{"formula": "HfMoN2", "sg": "Pnma", "case": "(100) surface, 10.9 Å film", "xc": "HSE12s", "remark": "doubtful: it includes the strain energy of another functional's geometry", "surface energy [J/m2]": 3.5}
{"formula": "Al2BAs3", "sg": "Imm2", "case": "(010) surface, 5.7 Å film", "xc": "DFT-LDA", "remark": "doubtful: it includes the strain energy of another functional's geometry", "surface energy [J/m2]": 1.2}
{"formula": "Rb2MgClBr3(100)", "sg": "#71", "case": "film thickness 7.5 Å", "xc": "DFT (PBEsol)", "surface energy [J/m2]": 0.2}
{"formula": "LaNi9In2(100)", "sg": "#127", "case": "film thickness 4.1 Å", "xc": "optPBE-vdW", "remark": "doubtful: it includes the strain energy of another functional's geometry", "surface energy [J/m2]": 1.7}
{"formula": "Ta4Pd(010)", "sg": "#69", "case": "film thickness 6.7 Å", "xc": "PET-OMat-S (machine-learned potential)", "surface energy [J/m2]": 2.3}
{"formula": "ScNbC2", "sg": "P63/mmc", "case": "(11-20) surface, 8.0 Å film", "xc": "r2SCAN meta-GGA", "surface energy [J/m2]": 2.8}
{"formula": "La3Cu", "sg": "Imm2", "case": "(100) surface, 3.6 Å film", "xc": "r2SCAN+SOC", "remark": "doubtful: it includes the strain energy of another functional's geometry", "surface energy [J/m2]": 0.9}
{"formula": "CoPt2Ni(11-20)", "sg": "#166", "case": "film thickness 8.0 Å", "xc": "DFT (PBEsol)", "surface energy [J/m2]": 2.4}
{"formula": "Hg3ZnSe2Te2", "sg": "R3m", "case": "(11-20) surface, 11.0 Å film", "xc": "AM05", "remark": "doubtful: it includes the strain energy of another functional's geometry", "surface energy [J/m2]": 0.1}
{"formula": "KNaZnO2(010)", "sg": "#15", "case": "film thickness 9.6 Å", "xc": "PBEsol+U", "remark": "doubtful: it includes the strain energy of another functional's geometry", "surface energy [J/m2]": 0.7}
{"formula": "hcp Ag(10-11)", "sg": "#194", "case": "film thickness 4.4 Å", "xc": "BEEF-vdW", "remark": "doubtful: it includes the strain energy of another functional's geometry", "surface energy [J/m2]": 0.8, "lab value": "Ag (Fm-3m): mean surface energy = 1.13 J/m² (solid-vapor)"}
{"formula": "HfZrCN(11-20)", "sg": "#156", "case": "film thickness 8.0 Å", "xc": "HSEsol", "remark": "doubtful: it includes the strain energy of another functional's geometry", "surface energy [J/m2]": 3.2}
{"formula": "W2MoVO8(100)", "sg": "#35", "case": "film thickness 10.2 Å", "xc": "r2SCAN meta-GGA", "remark": "doubtful", "surface energy [J/m2]": 1.2}
{"formula": "La4YGa5(101)", "sg": "#123", "case": "film thickness 7.2 Å", "xc": "HSE06 hybrid DFT", "remark": "doubtful: it includes the strain energy of another functional's geometry", "surface energy [J/m2]": 1.1}
{"formula": "Pt2PdSi4(11-20)", "sg": "#166", "case": "film thickness 9.6 Å", "xc": "DFT (PBEsol)", "surface energy [J/m2]": 1.4}
{"formula": "Ag2SnS2Se", "sg": "Cmc21", "case": "(100) surface, 18.3 Å film", "xc": "r2SCAN+D3(BJ)", "surface energy [J/m2]": 0.3}
{"formula": "ThPd2Ge2(100)", "sg": "#139", "case": "film thickness 4.3 Å", "xc": "MS-PBEl", "remark": "doubtful: it includes the strain energy of another functional's geometry", "surface energy [J/m2]": 1.4}
{"formula": "Y2SSe2", "sg": "Immm", "case": "(010) surface, 5.6 Å film", "xc": "r2SCAN meta-GGA", "surface energy [J/m2]": 0.4}
{"formula": "MgAg3ZnGa(100)", "sg": "#11", "case": "film thickness 14.8 Å", "xc": "HSE06 hybrid DFT", "remark": "doubtful: it includes the strain energy of another functional's geometry", "surface energy [J/m2]": 0.9}
{"formula": "Hf6MnZn5", "sg": "Immm", "case": "(001) surface, 13.7 Å film", "xc": "DFT (PBEsol)", "surface energy [J/m2]": 1.9}
{"formula": "CoMnS3", "sg": "P21/m", "case": "(010) surface, 6.5 Å film", "xc": "r2SCAN meta-GGA", "remark": "doubtful", "surface energy [J/m2]": 0.9}
{"formula": "Co2Ag", "sg": "P-3m1", "case": "(10-10) surface, 9.1 Å film", "xc": "DFT-LDA", "remark": "doubtful: it includes the strain energy of another functional's geometry", "surface energy [J/m2]": 1.5}
{"formula": "BaGeAs2", "sg": "I-42d", "case": "(110) surface, 15.8 Å film", "xc": "PET-MAD-S 1.6 (machine-learned potential)", "surface energy [J/m2]": 0.5}
{"formula": "AuCu2Sn3(10-10)", "sg": "#164", "case": "film thickness 3.6 Å", "xc": "PET-MAD-S 1.6 (machine-learned potential)", "surface energy [J/m2]": 0.7}